First-principles data

Compound & System & Method & Remark & Initial-state O 1s core-level binding energy shift relative to the O average in the defect-free film [eV] & Defect-induced initial-state shift in the O 1s binding energy of the same atom [eV] \\
\hline
a-InGaZnO₄ (cooling rate 270 K/ps) & O atom (bonded to 2 In and 2 Zn; 3.75 Å from the defect) at interstitial H (charge +1; as a hydroxyl; nearest metals In at 2.6 Å, In at 2.7 Å, In at 2.8 Å, Ga at 2.8 Å and Zn at 2.9 Å) & r2SCAN meta-GGA & not checked against measurements; a learned potential made the glass; includes a lasting rearrangement of the glass; without the cell's charged background, about 0.2 eV higher per unit of positive charge; with the core hole its sign may differ & -0.43 & 0.07 \\